hexagonal WC in P-6m2, under +0.5% of biaxial strain in the (0001) plane
functional: PBE
lattice constant a: 2.939 Å
lattice constant c: 2.842 Å
measured: unstrained WC (α, hexagonal, P-6m2): a = 2.906, c = 2.839 Å

LaY<sub>2</sub>LuO<sub>6</sub> in P3m1, #156, Lu-site Sn, 1 in 4
functional: PBEsol
lattice constant a: 3.699 Å
lattice constant c: 11.67 Å
mean distance from the doped site to its 7 nearest neighbours: 2.412 Å
change in volume per atom: 0.613 %

Hg<sub>2</sub>SiO<sub>4</sub> in Fddd, #70
functional: PBE+D3(BJ)
lattice constant a: 6.531 Å
lattice constant b: 10.85 Å
lattice constant c: 11.38 Å

ordered Sn<sub>0.5</sub>Si<sub>0.5</sub>C in P3m1, #156
functional: PBEsol
lattice constant a: 3.323 Å
lattice constant c: 16.42 Å